{"compound": "SrAg₂PbS₄ (strontium silver lead sulfide)", "space_group": "I-42m, no. 121", "system": "+0.75% uniaxial strain along [100]", "method": "r2SCAN+SOC", "mean density of states in a window of roughly ±0.2 eV centred on EF [states/eV per atom]": 0.557}
{"compound": "Cs2AuI", "space_group": "P4/mmm", "method": "PBEsol", "total (electronic + ionic) dielectric constant": 8}
{"compound": "SnSi3Ge4", "space_group": "P3m1", "system": "at 1.5 GPa", "method": "HSE06", "volume [Å³ per atom]": 23}
{"compound": "YLuV₂Se₈ (yttrium lutetium vanadium selenide)", "space_group": "I-4, no. 82", "system": "-0.75% biaxial strain in the (001) plane", "method": "PET-MAD-S 1.6 (machine-learned potential)", "volume [Å³ per atom]": 25}
{"compound": "Mg6Se5O", "space_group": "P31m", "method": "PBEsol", "transverse elastic wave velocity in the polycrystal [km/s]": 2.215, "Debye temperature derived from elastic moduli [K]": 261.4}
{"compound": "CdBeSSe", "space_group": "P-4m2, no. 115", "method": "rev-vdW-DF2", "conduction-band effective mass [m_0]": 0.18}
{"compound": "Pt4SSe7", "space_group": "P3m1", "method": "rVV10", "volume [Å³ per atom]": 21}
{"compound": "Fe2Ni3Ag", "space_group": "P4/mmm", "method": "PBEsol", "volume [Å³ per atom]": 12}
{"compound": "La₃In₂Ga intermetallic", "space_group": "P-3m1, no. 164", "system": "+1.5% uniaxial strain along [11-20], other dimensions held", "method": "HSE06", "remark": "without LO-TO splitting", "highest optical phonon frequency at Γ [1/cm]": 146}
{"compound": "GeO₂", "space_group": "C2/m, no. 12", "method": "r2SCAN", "mean bond length at the Ge site for 6-fold coordination [Å]": 1.894}
{"compound": "HfNi₅ intermetallic", "space_group": "Cmmm, no. 65", "system": "+1.5% biaxial strain in the (100) plane", "method": "PBEsol", "remark": "doubtful: the average over energy may be far from the value at the Fermi level itself, and can even change the other way", "mean density of states in a window of roughly ±0.2 eV centred on EF [states/eV per atom]": 1.035}
{"compound": "Mg2Zn3SSe4", "space_group": "R3m", "system": "-0.8% biaxial strain in the (10-10) plane", "method": "PET-OMat-S (machine-learned potential)", "volume [Å³ per atom]": 24}